Calculated properties

distorted, bare (100) slab of cubic TaN, surface Ta atom (bonded to 5 N, and to Si of the adsorbate; 0.5 Å below the adsorbate-free surface's top heavy atom; one of 2 alike) beside reacted Si2H6 (split into 2 × SiH3 (on Ta)), coverage 0.65 × 10¹⁴ cm⁻² / RPBE ΔSCF on r2SCAN+rVV10 geometries (remark: its lab check passed, but had no case like this; the thin slab distorts; the surface is metastable, as it has a lower form; the slab is probably too thin, so it may be 0.4 eV off; other products may be lower) / core-level Ta 4f7/2 binding-energy shift (relative to the substrate's own line): -0.45 eV